First-principles data

1. monoclinic Ag4SrGe2 (P2/m): OFR2 electronic density of states near the Fermi level (within about 0.4 eV) 0.332 states/eV per atom
2. orthorhombic Bi3Ca8AsO2 (Amm2): EV93 hole conductivity effective mass (directional harmonic mean) 0.245 m_e
3. monoclinic Cd2Au6Mn (C2/m): DFT (PBEsol) (remark: not the ground state) avg. distance from Cd to its 12 NNs 2.926 Å
4. ullmannite-type IrSbS, point defect F_S, 1/8 substitution: r2SCAN+D3(BJ)-ATM (remark: doubtful: the moment doesn't fit the electron count, so bands are partly filled on this k-mesh) total spin moment ms of the cell 0.557 Bohr magnetons, largest atomic spin magnetic moment 0.109 Bohr magnetons
5. orthorhombic Ag5IrSc6(010) (Cmmm), 14.3 Å slab: r2SCAN meta-GGA electronic density of states near the Fermi level (within about 0.2 eV) 0.768 states/eV per atom
6. θ-Al2O3, point defect P_Al (6-fold site), 1/12 substitution: r2SCAN meta-GGA unit-cell parameter a 11.98 Å, lattice parameter b 2.938 Å, cell length c 5.641 Å, mean dopant-site bond length (CN = 6) 2.111 Å, volumetric strain based on volume per atom 3.507 %
7. RuPt5 (P4/mmm), (110) surface, 7.7 Å film: r2SCAN meta-GGA avg. NN distance rNN 2.651 Å, vertical distance between the film's topmost and bottommost nuclei 5.749 Å, shortest interatomic distance 2.542 Å
8. FeF2, (001) thin film, roughly 10 Å in thickness, outermost F sites occupied by H: DFT (PBEsol) electronic density of states near the Fermi level (within about 0.2 eV) 0.398 states/eV per atom, electron spin polarization in an energy window around EF -75.93 %, largest atomic spin magnetic moment 3.550 Bohr magnetons
9. tetragonal In5Ir (I4/mcm), neutral point defect V_Ir, supercell of 24 atoms, under iridium-rich conditions: DFT (PBEsol) (remark: doubtful) formation enthalpy 1.1 eV
10. orthorhombic Co2La5Te (Fmmm), point defect Ni_Co, 1/8 substitution: mBEEF electronic density of states near the Fermi level (within about 0.4 eV) 0.918 states/eV per atom
11. monoclinic TaGaSrO5 (C2/c): DFT (PBEsol) hole conductivity effective mass (directional harmonic mean) 2.492 m_e, median photon energy hν for optical transitions 7.912 eV
12. Hf3TiIr12 (P4/mmm), neutral C interstitial, 32-atom cell, from the pure elements: vdW-DF3-opt1 (remark: doubtful: it includes the strain energy of another functional's geometry) formation enthalpy 0.1 eV
13. MgP2 (P43212), Te substituting for P (site 1 of 2), 1 in 32: r2SCAN meta-GGA unit-cell parameter a 5.340 Å, cell length c 19.67 Å, mean dopant-site bond length (CN = 2) 2.592 Å, volumetric strain based on volume per atom 1.295 %
14. monoclinic Al4B2As3Sb3 (Cm): PBEsol+D3(BJ) calculated largest eigenvalue gap in the neighborhood of the Fermi level 0.332 eV, calculated energy of the lowest unoccupied state relative to the highest occupied state 0.332 eV
15. monoclinic TlKRb2I4 (P2/m), neutral point defect V_Tl, 32-atom host supercell, chemical potentials taken from the elemental phases: HSE06 hybrid DFT (remark: doubtful: it includes the strain energy of another functional's geometry) formation enthalpy 2.6 eV
16. triclinic Be4Sn4P6BiSb (P1): r2SCAN meta-GGA me* 0.37 m_e
17. Mg2Mo3O8 (P63mc), Fe substituting for Mg (4-fold site), 1 in 4: DFT (PBEsol) total spin moment ms of the cell 4.041 Bohr magnetons
18. kermesite (Sb2OS2), nanosheet, 1 layer thick: BLYP+D3 me* 0.81 m_e
19. orthorhombic NiSbAs(010) (Pmn21), 9.8 Å slab: HSE06 hybrid DFT calculated bandgap 0.0 eV
20. Co2PtPdSi2 (P4mm): r2SCAN meta-GGA electronic density of states near the Fermi level (within about 0.4 eV) 0.806 states/eV per atom
21. orthorhombic CdO (Pmmn), neutral point defect V_O (site 1 of 2), supercell of 24 atoms, under cadmium-rich conditions: AM05 (remark: doubtful: it includes the strain energy of another functional's geometry) formation enthalpy 0.5 eV
22. La6Co2N (C2/m), (010) surface, 7.7 Å film: WC (remark: doubtful: it includes the strain energy of another functional's geometry) surface formation energy 0.9 J/m²
23. monoclinic ZnCd2SeTe2 (Cm), point defect P_Se, 1/6 substitution: r2SCAN meta-GGA unit-cell parameter a 7.626 Å, lattice parameter b 13.29 Å, cell length c 7.188 Å, mean dopant-site bond length (CN = 4) 2.412 Å, volumetric strain based on volume per atom -0.843 %
24. tetragonal Ga2NiFe (P4/mmm), point defect Zn_Ga, 1/16 substitution: vdW-DF2 electronic density of states near the Fermi level (within about 0.4 eV) 0.529 states/eV per atom
25. orthorhombic Bi2LaSb2 (Cmcm): DFT-LDA E_f -0.5 eV per atom
26. hexagonal Fe3V2Ge (P63/mmc), neutral point defect v_V, cell size N_atoms = 36: DFT (PBEsol) (remark: doubtful) electronic density of states near the Fermi level (within about 0.4 eV) 1.090 states/eV per atom, electron spin polarization in an energy window around EF 6.38 %, total spin moment ms of the cell 26.06 Bohr magnetons, largest atomic spin magnetic moment 1.533 Bohr magnetons
27. Mg2ScCu9 (C2/m), neutral Cu-on-Mg antisite, 36-atom cell, from the pure elements: HSE06 hybrid DFT (remark: doubtful: it includes the strain energy of another functional's geometry) formation enthalpy 0.6 eV
28. Zn2NI (Pnma): r2SCAN meta-GGA E_f -0.4 eV per atom
29. orthorhombic CuLa3(100) (Imm2), 7.2 Å slab: r2SCAN+SOC electronic density of states near the Fermi level (within about 0.2 eV) 1.097 states/eV per atom
30. monoclinic Hf3Co2Si4 (C2/m), neutral point defect V_Co, cell size N_atoms = 27: HSE06 hybrid DFT electronic density of states near the Fermi level (within about 0.4 eV) 0.359 states/eV per atom
31. BiHfMg, (100) thin film, approximately 11 Å in thickness, {110}-oriented with respect to the parent tetragonal axes: BLYP calculated bandgap 0.0 eV
32. rhombohedral Al2Cu4AgNi (R3m), neutral point defect Al_Ni, cell size N_atoms = 32: r2SCAN meta-GGA mean outward displacement of first-shell atoms from the defect site 0.038 Å, maximum host-atom displacement Δr_max 0.395 Å